First-principles data

Task: estimate the DFT-PBEsol result for AgRhS2 in P-3m1.
Answer: bulk modulus B_0 116 GPa

Task: estimate the DFT-PBEsol result for Zr4In2CO in P-3m1, #164.
Answer: bulk modulus B_0 134 GPa

Q: What does DFT-PBEsol give for Zr3NbV4Ge4 in I4mm, #107?
A: The bulk modulus B_0 is 170 GPa.

Task: estimate the DFT-PBEsol result for Zr2HfN3 in Immm, #71.
Answer: bulk modulus B_0 274 GPa